Computed values

We ran r²SCAN on r²SCAN+rVV10 geometries on a surface Cu atom (bonded to 9 Cu, and to C of the adsorbate; 0.1 Å above the adsorbate-free surface's top heavy atom; Cu-Cu 2.52 to 2.56 Å, Cu-adsorbate C 1.84 Å) beside reacted Cr(CO)6 (split into C5CrO5 (on Cu) and CO (on Cu)) on bare Cu(111) (coverage 1.14 per nm²) (remark: other products may be lower) and found that its Bader charge of Cu (ground state) is 0.12 e and its Bader charge of Cu (with the core hole, counting its charge) is 0.57 e.